Calculated properties

HSE06@PBE predicts that the (101) facet of tetragonal TlS in I4/mcm (5.1 Å thick film) has a conduction band minimum below the vacuum level of 3.28 eV.

r²SCAN gives the (010) facet of ordered Cd0.25Zn0.75S0.75Se0.25 in Cm (9.8 Å thick film) a conduction band minimum below the vacuum level of 3.62 eV.

LDA gives the (001) facet of PdPS in P213 (11.6 Å thick film) a conduction band minimum below the vacuum level of 5.33 eV.

HSE06 predicts that the (100) facet of CuCd2InS4 in I-42m (5.6 Å thick film) has a conduction band minimum below the vacuum level of 3.51 eV.